DFT results

Ti5VCo4 in No. 123
functional: r2SCAN
mean imaginary relative permittivity ε″ due to interband transitions in the 800–2500 nm range: 30.0
mean absorption cross section per unit volume of a small sphere in water at wavelengths from 700 to 1350 nm: 5.4 μm² per μm³
mean absorption cross section per unit volume of a small sphere in water at wavelengths from 400 to 700 nm: 8.7 μm² per μm³

Fe3Pd4 in No. 12
functional: r2SCAN
mean imaginary relative permittivity ε″ due to interband transitions in the 800–2500 nm range: 42.0
mean absorption cross section per unit volume of a small sphere in water at wavelengths from 700 to 1350 nm: 4.4 μm² per μm³
mean absorption cross section per unit volume of a small sphere in water at wavelengths from 400 to 700 nm: 14.7 μm² per μm³

Ti2NbBi in No. 131
functional: r2SCAN+rVV10
mean imaginary relative permittivity ε″ due to interband transitions in the 800–2500 nm range: 42.9
mean absorption cross section per unit volume of a small sphere in water at wavelengths from 700 to 1350 nm: 4.6 μm² per μm³
mean absorption cross section per unit volume of a small sphere in water at wavelengths from 400 to 700 nm: 13.5 μm² per μm³

ThCr2Si2-type PrNi2As2 in I4/mmm
functional: r2SCAN
mean imaginary relative permittivity ε″ due to interband transitions in the 800–2500 nm range: 30.6
mean absorption cross section per unit volume of a small sphere in water at wavelengths from 700 to 1350 nm: 5.7 μm² per μm³
mean absorption cross section per unit volume of a small sphere in water at wavelengths from 400 to 700 nm: 20.1 μm² per μm³

NbOsB in No. 55
functional: r2SCAN
mean imaginary relative permittivity ε″ due to interband transitions in the 800–2500 nm range: 28.6
mean absorption cross section per unit volume of a small sphere in water at wavelengths from 700 to 1350 nm: 3.21 μm² per μm³
mean absorption cross section per unit volume of a small sphere in water at wavelengths from 400 to 700 nm: 6.8 μm² per μm³

LaGaBi2 in No. 191
functional: r2SCAN
mean imaginary relative permittivity ε″ due to interband transitions in the 800–2500 nm range: 35.9
mean absorption cross section per unit volume of a small sphere in water at wavelengths from 700 to 1350 nm: 5.23 μm² per μm³
mean absorption cross section per unit volume of a small sphere in water at wavelengths from 400 to 700 nm: 15.0 μm² per μm³

Ti5Os in No. 12
functional: r2SCAN
mean imaginary relative permittivity ε″ due to interband transitions in the 800–2500 nm range: 36.0
mean absorption cross section per unit volume of a small sphere in water at wavelengths from 700 to 1350 nm: 5.2 μm² per μm³
mean absorption cross section per unit volume of a small sphere in water at wavelengths from 400 to 700 nm: 9.9 μm² per μm³

Sc3Al in No. 194
functional: r2SCAN
mean imaginary relative permittivity ε″ due to interband transitions in the 800–2500 nm range: 29.1
mean absorption cross section per unit volume of a small sphere in water at wavelengths from 700 to 1350 nm: 5.4 μm² per μm³
mean absorption cross section per unit volume of a small sphere in water at wavelengths from 400 to 700 nm: 19.4 μm² per μm³

Hf3Zn3C in Fd-3m
functional: r2SCAN
mean imaginary relative permittivity ε″ due to interband transitions in the 800–2500 nm range: 37.5
mean absorption cross section per unit volume of a small sphere in water at wavelengths from 700 to 1350 nm: 4.9 μm² per μm³
mean absorption cross section per unit volume of a small sphere in water at wavelengths from 400 to 700 nm: 17.1 μm² per μm³

Ti6N in No. 162
functional: r2SCAN
mean imaginary relative permittivity ε″ due to interband transitions in the 800–2500 nm range: 38.9
mean absorption cross section per unit volume of a small sphere in water at wavelengths from 700 to 1350 nm: 4.1 μm² per μm³
mean absorption cross section per unit volume of a small sphere in water at wavelengths from 400 to 700 nm: 13.9 μm² per μm³

MnFe2Co3 in P4/mmm
functional: r2SCAN
mean imaginary relative permittivity ε″ due to interband transitions in the 800–2500 nm range: 26.8
mean absorption cross section per unit volume of a small sphere in water at wavelengths from 700 to 1350 nm: 4.7 μm² per μm³
mean absorption cross section per unit volume of a small sphere in water at wavelengths from 400 to 700 nm: 11.6 μm² per μm³

Zr5VSb2 in No. 140
functional: r2SCAN
mean imaginary relative permittivity ε″ due to interband transitions in the 800–2500 nm range: 35.6
mean absorption cross section per unit volume of a small sphere in water at wavelengths from 700 to 1350 nm: 4.8 μm² per μm³
mean absorption cross section per unit volume of a small sphere in water at wavelengths from 400 to 700 nm: 15.0 μm² per μm³